Calculated properties

ruthenium monoaluminide in No. 221, Ni dissolved, rich limits from the elemental reference phases or the onset of spontaneous vacancy formation, neglecting secondary compound phases; PBEsol on r2SCAN geometries (remark: the same calculation in r2SCAN missed its lab check); activation energy for Ru-vacancy-mediated diffusion at equilibrium under Ru-rich conditions, referenced to the most stable site: 4.11 eV; equilibrium activation energy for diffusion by the Ru vacancy mechanism, relative to its most stable site (Al-rich limit): 2.86 eV